Simulation summary

Formula & Symmetry & Method & Computed excess of the least direct gap over the band gap in TASK [eV] \\
\hline
Au1 S2 Tl1 & P4/mbm & TASK & 0.74 \\
F5 Ga1 K2 & I4mm & TASK & 0.05 \\
Ba2SrTeO6 & R-3 & TASK & 0.10 \\
Ag6 Al2 Ge2 O9 & P1 & TASK & 0.12 \\
zinc germanium arsenide & P$\bar{4}$m2 & TASK & 0.02 \\
strontium zinc oxide & Pnma & TASK & 0.00 \\
K1 S3 Ta1 & Cmc2$_1$ & TASK & 0.00 \\
Ag3SO4 & P-3 & TASK & 0.39 \\
Al1 Ca1 Lu1 O4 & Aem2 & TASK & 0.00 \\
Ruddlesden-Popper SrGd$_2$Al$_2$O$_7$ & - & TASK & 0.44 \\
half-Heusler TiPdSn & F$\bar{4}$3m & TASK & 0.73 \\
Ra2SrTeO6 & Fm-3m & TASK & 0.00 \\
MnTaAsO2 & Cmcm & TASK & 0.00 \\
Lu1 O6 Y3 & R$\bar{3}$ & TASK & 0.00 \\
Ag2 Li1 O4 S1 & I4/mmm & TASK & 0.00 \\
Al2 O6 Sr1 Th1 & I4/mmm & TASK & 0.00 \\